Task: estimate the r2SCAN ΔSCF on r2SCAN+rVV10 geometries result for a surface Ge atom (bonded to 4 Ge, and to Ru of the adsorbate; 1.9 Å below the adsorbate-free surface's top heavy atom) beside intact adsorbed Ru(EtCp)2 on bare (100)-oriented germanium surface with asymmetric dimers in a primitive (2×2) pattern (coverage = 0.78/nm2) (remark: its lab check passed, but had no case like this; partly dissociated, with a bond stretched by over 18%; a 3p hole stands in for the 3d one).
Answer: Ge 3d5/2 core-level binding energy (CLBE, from the surface's pre-adsorption vacuum level, aligned to one measured peak) 33.88 eV, ΔBE(Ge 3d5/2) vs. the substrate peak 0.08 eV, initial-state part of BE(Ge 3d5/2) − BE(substrate Ge 3d5/2) 0.11 eV and core-hole screening contribution to the Ge 3d5/2 BE shift relative to the substrate signal -0.03 eV

Q: What does r2SCAN ΔSCF on r2SCAN+rVV10 geometries give for a Ge atom (in Cl3Ge; bonded to 3 Cl, and to O of the surface) of reacted GeCl4 (split into Cl3Ge (on Hf and O) and Cl (on Hf)) on bare (-111) surface of monoclinic HfO2 (coverage = 0.76/nm2) (remark: its lab check passed, but had no case like this; a 3p hole stands in for the 3d one; other products may be lower; less sure, as electrons probably drifted into a level that the hole pulls down)?
A: The Ge 3d5/2 core-level binding energy (CLBE, from the surface's pre-adsorption vacuum level, aligned to one measured peak) is 38.26 eV.

Q: What does HSE06 ΔSCF on r2SCAN+rVV10 geometries give for a surface Ge atom (bonded to 3 Si, and to Al of the adsorbate; 0.4 Å below the adsorbate-free surface's top heavy atom) beside intact adsorbed AlCl3 on bare Si0.5Ge0.5(100), with buckled dimers (p(2×2)) (coverage 0.82 per nm²) (remark: its lab check passed, but had no case like this; one random arrangement of the alloy; a 3p hole stands in for the 3d one)?
A: The Ge 3d5/2 core-level binding energy (CLBE, from the surface's pre-adsorption vacuum level, aligned to one measured peak) is 33.89 eV and the ΔBE(Ge 3d5/2) vs. the substrate peak is -0.04 eV.